Crystal, Case, Theory, Remark, Result
"C₂H₄(ads) on a-SiO₂, Si-CH₃ site density 4.1 /nm²", associative (non-dissociative) adsorption at 0.69 nm⁻², r²SCAN+rVV10, "not checked against measurements; one small patch, and a learned potential made the glass; at best metastable, as a reacted form is lower in r2SCAN+rVV10", adsorption energy (negative if bound) -0.32 eV
"adsorbed F atom on F-precovered Ir(211), precoverage 5.5 × 10¹⁴ cm⁻²", slab area 1.09 × 10⁻¹⁴ cm² per cell, rev-vdW-DF2, this method missed its lab check on clean surfaces, "adsorption energy E_ads (negative = bound) -3.46 eV; E_ads − E_ads(clean surface), positive if weaker 0.79 eV"
HBr adsorbed on a free monolayer of WSe2, "coverage 0.66 per nm², intact", RPBE-D3//r²SCAN+rVV10, not checked against measurements, adsorption energy (negative if bound) -0.23 eV
"MnCp2 adsorbed on hydroxylated α-Al2O3(0001), with 15.3 bridging OH per nm²", "coverage 0.73 per nm², intact", RPBE-D3//r²SCAN+rVV10, not checked against measurements, adsorption energy (negative if bound) -0.75 eV
"adsorbed HI on tetragonal MoSi₂(112) (Si termination, 14.5 O/nm² preadsorbed)", slab area 1.24 × 10⁻¹⁴ cm² per cell, rev-vdW-DF2, this method missed its lab check on clean surfaces; the surface itself rearranges; the layer has a lower arrangement that the search missed; may include a further rebuilding of the surface, adsorption energy E_ads (negative = bound) -0.67 eV
HfBr₄ adsorbate on non-crystalline HfO₂ with an areal density of 6.7 OH groups per nm², associative (non-dissociative) adsorption at 0.84 nm⁻², rev-vdW-DF2//r²SCAN+rVV10, "not checked against measurements; one small patch, and a learned potential made the glass", adsorption energy (negative if bound) -2.35 eV
InMe3 adsorbed on bare In0.5Ga0.5As(110), "coverage 0.69 per nm², intact", r²SCAN+rVV10 in VASP, "this method missed its lab check; partly dissociated, with a bond stretched by over 18%; the alloy is an ordered stand-in", adsorption energy (negative if bound) -1.55 eV
CO2 adsorbed on Mo(111), -, rev-vdW-DF2, this method missed its lab check, "adsorption energy E_ads (negative = bound) -2.00 eV; formation energy E_f with respect to gaseous H₂O, CH₄ and H₂ -0.02 eV"
CH3I adsorbed on Ru(0001), -, RPBE//rev-vdW-DF2, the same calculation in rev-vdW-DF2 missed its lab check, "adsorption energy E_ads (negative = bound) -0.46 eV; formation energy E_f with respect to gaseous CH₄, HI and H₂ 0.28 eV"
atomic O on m-ZrO₂(1̄11) with 4.5 bridging OH per nm² (hydroxylated surface), coverage of 0.75 nm⁻², HSE06-D3//r²SCAN+rVV10, not checked against measurements; a bond of the surface opens, "adsorption energy (negative if bound) -2.45 eV; adsorption energy E_ads, with ½ E(O₂) as the adsorbate reference 0.27 eV"
"EtCOOH adsorbed on bare Si(100), with buckled dimers (p(2×2))", associative (non-dissociative) adsorption at 0.85 nm⁻², HSE06-D3//r²SCAN+rVV10, the same calculation in r2SCAN+rVV10 missed its lab check, adsorption energy (negative if bound) -1.59 eV
"NH₃/WC(0001) (W-terminated, clean)", associative (non-dissociative) adsorption at 1.14 nm⁻², RPBE, the same calculation in r2SCAN+rVV10 missed its lab check, adsorption energy (negative if bound) -0.79 eV
H₂ adsorbed on Rh(111) with an H precoverage of 7.9 nm⁻², slab area 1.01 × 10⁻¹⁴ cm² per cell, rev-vdW-DF2, this method missed its lab check on clean surfaces, adsorption energy E_ads (negative = bound) -0.39 eV
SiMe3Cl adsorbed on a free monolayer of WS2, associative (non-dissociative) adsorption at 0.72 nm⁻², r²SCAN+rVV10, not checked against measurements, adsorption energy (negative if bound) -0.36 eV
CH3N(CH3)CH2C(CH3)O adsorbed on Ni/Si-terminated NiSi(111) precovered with 10.4 O per nm², 1.16 nm² cell, rev-vdW-DF2, this method missed its lab check on clean surfaces; the surface itself rearranges; the layer rearranges into a lower form than its reference; the layer has a lower arrangement that the search missed; the search may have missed a lower arrangement of the layer; may include a further rebuilding of the surface, "adsorption energy E_ads (negative = bound) -3.26 eV; E_ads − E_ads(clean surface), positive if weaker -0.52 eV"
"MeOH adsorbed on bare TiN(111), ending in Ti", associative (non-dissociative) adsorption at 1.08 nm⁻², rev-vdW-DF2, "the same calculation in r2SCAN+rVV10 missed its lab check; at best metastable, as a reacted form is lower in r2SCAN+rVV10", adsorption energy (negative if bound) -1.04 eV